Computed values

Formula & Symmetry & Case & Theory & Remark & Result \\
\hline
surface reaction CH$_{3}$C(O)CHCCH$_{2}$* → CH$_{3}$CCHCCH$_{2}$* + O* over η2-CuAl(001) (Al/Cu termination, b < c < a setting) & - & - & rev-vdW-DF2 & this method missed its lab check; the surface itself rearranges & activation energy from the adsorbed reactant 0.88 eV; E$_{a}$,app (from the gas-phase reactant) -2.40 eV \\
Hf adatom on a freestanding 1T-phase SnS$_{2}$ monolayer & - & - & r2SCAN+rVV10+SOC & depends on the cell's size; the adatom has sunk in, nearly as a split interstitial; the same atoms are lower as another defect; such values missed their lab check & (0/+1) donor level above the valence band 1.43 eV; (0/+1) donor level below the conduction band 0.53 eV; (+1/0) transition level referenced to vacuum -5.68 eV \\
the gas-phase protolysis SiClI2CH3 + HI → SiClI3 + CH4 & - & - & ωB97M-V//ωB97X-D3(BJ) & this method missed its lab check on activation energies & enthalpy of activation at 298 K (singlet pathway, from separated reactants) 214.2 kJ/mol \\
beta-Ga$_{2}$O$_{3}$ & - & (Zr$_{Ga}$–Va$_{Ga}$) defect complex, lowest-energy configuration for each charge state & HSE06 & the supercell may bias an open shell's anisotropy; not checked against measurements & hydrostatic strain-induced shift in formation energy for charge state q = 0 at ΔV/V = -1.5% 79 meV; hydrostatic strain-induced shift in formation energy for charge state q = 0 at ΔV/V = +1.5% -88 meV; ΔE$_{form}$ (-2% biaxial strain, (001) plane, q = 0) 61 meV; ΔE$_{form}$ (+2% biaxial strain, (001) plane, q = 0) -58 meV; ΔE$_{f}$ (q = 0) at -1% strain under uniaxial stress along [100] 31 meV; ΔE$_{f}$ (q = 0) at +1% strain under uniaxial stress along [100] -22 meV \\
amorphous InGaZnO4 (cooled at 3 K/ps) & - & O atom (bonded to 2 In and 2 Ga; 2.96 Å from the defect) at an O vacancy holding one H (charge -1; as H on metal; the missing O was bonded to 1 In, 1 Ga and 1 Zn; nearest metals Zn at 1.7 Å, In at 2.0 Å, Ga at 2.6 Å, Ga at 3.4 Å and Ga at 3.6 Å) & r²SCAN & not checked against measurements; a learned potential made the glass; metals trap two of the electrons, and in HSE06 such forms are almost never as stable as charge +1; without the cell's charged background, about 0.2 eV higher per unit of positive charge; with the core hole its sign may differ & initial-state O 1s core-level shift (CLS) from the mean O binding energy in the defect-free film 0.38 eV; initial-state ΔBE(O 1s) vs. the same atom without the defect -0.05 eV \\
monoclinic ZrO2 & P21/c & Cr on Zr's site, charge +1, spin 1/2, about C1 symmetry, nucleus: O with 1 Cr at 1.78 Å and 2 Zr at 2.16 to 2.21 Å, 1.78 Å from the atom with the most spin & r2SCAN on HSE06 geometries & in a test radical the isotropic part was over 25% off the all-electron value & ¹⁷O Fermi contact term -0.41 MHz; axial component of the ¹⁷O hyperfine tensor, (A∥ − A$_{iso}$)/2 -11.7 MHz \\
Mo & Im$\bar{3}$m, No. 229 & cleavage along a (100) plane decorated with H interstitials, 1 H per 2 primitive in-plane unit cells (planar density 5.03 × 10¹⁴ cm⁻²), electrically neutral cell, fracture plane between layers initially 1.58 Å apart & RPBE on rescaled r2SCAN geometries & not checked against measurements; may be of another magnetic state & rigid ΔW$_{sep}$ per H atom (doped minus pure crystal) -1.47 eV; maximum traction under rigid separation (estimated at the r2SCAN peak-traction opening) 32.0 GPa; relative change in peak traction compared with the pure crystal, estimated at the r2SCAN peak opening -13.9 % \\
H transfer to the surface (SiH$_{2}$Cl$_{2}$* → SiHCl$_{2}$* + H*) on the Si-terminated NiSi$_{2}$(111) slab with a preadsorbed Cl layer of 8.7 atoms nm⁻² & - & surface cell area 1.15 nm² & harmonic transition-state theory on RPBE//rev-vdW-DF2 & the surface itself rearranges; the reactant is unbound in this method, so this means little & log10 of the forward rate constant in s⁻¹ at 200 °C -17.9; log10 of the forward rate constant in s⁻¹ at 300 °C -12.7; log10 of the forward rate constant in s⁻¹ at 400 °C -9.1 \\
a-Si$_{3}$N$_{4}$ with NH$_{2}$ and NH surface densities of 4.3 and 4.3 nm⁻² & - & band of the Si-N stretch of NH2 bonded to Si (the lower in wavenumber of 2 such; 2 modes per cell) at the reacting site after the step N-H* + SiMe3(NMe2) → N-SiMe3* + HNMe2, cell area 1.2 nm² & r2SCAN+rVV10 & such values missed their lab check in r2SCAN+rVV10; one small patch, and a learned potential made the glass; the product may have lower forms & lowest harmonic frequency in the band 796 cm⁻¹; harmonic vibrational frequency of the band's highest mode 811 cm⁻¹ \\
Ti-doped antipolar orthorhombic Pbca ZrO$_{2}$ with 12.5% of the cation sites occupied by Ti & - & epitaxial constraint: polar phase (111), biaxial strain +2%, orientation of lowest energy for this phase, 1 SQS, Zr$_{28}$Ti$_{4}$O$_{64}$ & PBEsol & not checked against measurements; the polar phase is strongly distorted & energy relative to the polar o-phase (Pca2_1) film 17.1 meV per formula unit \\
Bi-substituted ZnO (P63mc, Zn-site dopant fraction 1.39%, dopant density 5.9×10²⁰ cm⁻³) & - & periodic charge-neutral doping, pristine r2SCAN lattice constants, SOC not included & LAK on r2SCAN geometries & the same calculation in HSE06 missed its lab check & Fermi energy referenced to the VBM 2.363 eV; upward shift of the absorption onset energy 0.989 eV; m*$_{opt}$ (electrons) 0.423 m_e; bare plasma energy 1.38 eV \\
AlN(10$\bar{1}$0) passivated with one NH$_{2}$ group on every outermost Al and one H atom on every outermost N & - & band of the symmetric N-H stretch of weakly hydrogen-bonded NH2 bonded to Al (2 modes per cell) at the reacting site before the step N-H* + N-Hf(NH2)3* → (N)2Hf(NH2)2* + NH3 (earlier: HfCl4 binds at N-H and loses Cl as HCl, then NH3 replaces the grafted group's Cl with NH2, releasing HCl (three times)), cell area 0.9 nm² & PBEsol & another conformer than in r2SCAN+rVV10 & average length of the bonds undergoing the stretching vibration 1.026 angstrom \\
breaking of the Si-N bond by HF$_{2}$⁻(aq) in SiN_x modeled as the cluster SiF$_{3}$-N(SiH$_{3}$)$_{2}$ & - & cluster-continuum, 1 added explicit waters, etchant at 1 M, addition–elimination via an adduct & r2SCAN-D4/SMD//B3LYP-D4 & this method missed its lab check; with so few waters the separated reactants lie too high, so the etchant seems too reactive & ΔG of the reactant complex vs. separated reactants (25 °C) 33.2 kJ/mol; ΔG of the first intermediate (adduct) vs. separated reactants at 25 °C -25.8 kJ/mol; free energy of the second transition state (Si-O bond formation with 2 hydrogen transfers) with respect to the isolated reactants at 25 °C 18.1 kJ/mol; ΔG(separated reactants → adduct Int2) at 25 °C -33.2 kJ/mol; G(TS3, Si-N breaking) − ΣG(isolated reactants) at 25 °C -32.9 kJ/mol; product-complex free energy at 25 °C, referenced to the free reactants -73.6 kJ/mol \\
tetragonal (P42/nmc) Hf0.5Zr0.5O2 with Ti on 12.5% of the cation sites & - & clamped to the polar phase's (001) plane at -2% biaxial strain, in its own lowest orientation, one quasi-random Hf14Zr14Ti4O64 cell & HSE06 on r2SCAN+rVV10 geometries & not checked against measurements; the tetragonal cell is distorted, and is tetragonal only on average & energy of the highest filled state with respect to the polar Pca2_1 film's, with the anions as the alignment reference -0.17 eV; lowest unoccupied level relative to that of the polar Pca21 film, aligned at the anions 0.15 eV \\
a-In-Zn-O (cation ratio In:Zn = 1:2) & - & O atom (of a hydroxyl; neighbours Zn at 2.00 Å (which has 4 O), In at 2.17 Å (6 O), In at 2.24 Å (6 O); H at 1.020 Å; 1.02 Å from the defect) at interstitial H (charge +1; as a hydroxyl; nearest metals Zn at 2.3 Å, Zn at 2.4 Å, In at 2.4 Å, Zn at 2.4 Å and In at 2.8 Å), spectral broadening 1 eV, measured ZnO peak used as the energy calibration standard & r2SCAN with half a core hole & such values missed their lab check; a learned potential made the glass & oxygen K-edge photoabsorption onset (defined by σ reaching 0.25 Mb) 533.19 eV; O K-edge XAS centroid (528–548 eV) 540.17 eV; energy position of peak 1 of 2 in the O K-edge X-ray absorption near-edge structure 534.8 eV; position of the 2nd of 2 oxygen K-edge absorption peaks 540.8 eV \\
α-quartz SiO$_{2}$ & - & (Mg$_{Si}$–Na$_{i}$) defect complex, lowest-energy configuration for each charge state & HSE06 & the supercell may bias an open shell's anisotropy; depends on the cell's size; not checked against measurements & slope of the defect formation energy versus biaxial strain in the (001) plane (tensile positive) for charge state 0 -165 meV/%; strain derivative of the defect formation energy for uniaxial stress along [100] (tensile strain positive), charge state 0, minimum over defect orientations -134 meV/%; strain sensitivity of the defect formation energy under [100] uniaxial tensile stress, signed maximum over orientations (q = 0) -37 meV/% \\
amorphous InGaZnO_x (In/Ga/Zn molar ratio 2/1/2) & - & O atom (neighbours Ga at 1.95 Å (which has 4 O), Ga at 1.99 Å (4 O), Zn at 2.11 Å (5 O), In at 2.33 Å (5 O); 1.64 Å from the defect) at an O vacancy (charge +2; the missing O was bonded to 2 In, 1 Ga and 1 Zn; nearest metals Ga at 1.6 Å, Zn at 1.9 Å, In at 2.5 Å, In at 2.7 Å and In at 3.3 Å) & HSE06 on r2SCAN geometries & such values missed their lab check; a learned potential made the glass; includes a lasting rearrangement of the glass & ¹⁷O quadrupolar coupling constant C_Q -5.35 MHz; EFG tensor asymmetry 0.54 \\
SiC & P6$_{3}$mc, No. 186 & interstitial Na at the (3,1) single Shockley stacking fault on the (0001) plane, 4H polytype, Zhdanov notation read towards the Si face, charge state +1 & r2SCAN (VASP) & not checked against measurements; uncertain by about 0.005 eV from the potential step across the fault & guest–fault segregation energy from the favourable side of the polar fault, lowest site near its centre, negative if bound 0.006 eV \\
Mg,Nb-codoped polar orthorhombic Hf$_{0.5}$Zr$_{0.5}$O$_{2}$ (Pca2₁) with 6.25% Mg and 12.5% Nb on the cation sites & - & fully relaxed, single Hf$_{13}$Zr$_{13}$Nb$_{4}$Mg$_{2}$O$_{64}$ SQS & HSE06 & not checked against measurements & calculated energy gap (counting any defect levels) 4.6 eV \\
wurtzite ZnO & - & N$_{i}$, charge 0, spin 1/2, about Cs symmetry, nucleus: Zn with 1 N at 1.93 Å and 3 O at 1.96 to 1.97 Å, 1.93 Å from the atom with the most spin & r2SCAN on HSE06 geometries & the isotropic part lacks core polarization & isotropic hyperfine coupling constant of ⁶⁷Zn -29.3 MHz; axial hyperfine parameter b(⁶⁷Zn) (where A∥ = a + 2b) -1.41 MHz \\
gaseous Co(OAc)2 & - & name: bis(acetato)cobalt & binary-encounter-Bethe (BEB) theory on Hartree-Fock orbitals with an ωB97M-V threshold & not checked against measurements; its ionization threshold is unsure; Hartree-Fock's electronic state differs from DFT's, so it's rougher & Maxwell-averaged electron ionisation rate coefficient ⟨σv⟩ at T$_{e}$ = 2 eV 1.1e-16 m³/s; Maxwell-averaged electron ionisation rate coefficient ⟨σv⟩ at T$_{e}$ = 3 eV 1.3e-15 m³/s; Maxwell-averaged electron ionisation rate coefficient ⟨σv⟩ at T$_{e}$ = 5 eV 1.2e-14 m³/s \\
Zn-substituted InAlP$_{2}$ (P-4m2, 12.5% of the Al sublattice, dopant concentration 1.4×10²¹ cm⁻³) & - & atomically ordered alloy, neutral dopants on a regular lattice, r2SCAN cell of the dopant-free crystal, SOC off & HSE06 on r2SCAN geometries & this method missed its lab check & calculated doping-induced change in the separation of the host-like conduction and valence band edges -0.030 eV \\
gaseous SbCl3(OMe2)⁺ & - & doublet, cation of: trichloro(dimethyl ether)antimony & ωB97X-D3(BJ) & - & most positive spin population of an individual chlorine atom from Hirshfeld analysis 0.29; Hirshfeld spin population on the dimethyl ether ligand 0.16 \\
protolytic elimination of HCl from IrCl(CO)$_{3}$ + H$_{2}$O$_{2}$ to form Ir(OOH)(CO)$_{3}$ in the gas phase & - & - & ωB97M-V//ωB97X-D3(BJ) & this method missed its lab check on activation energies; the saddle lies below the separated products & enthalpy of activation at 298 K (singlet pathway, from separated reactants) 53.6 kJ/mol \\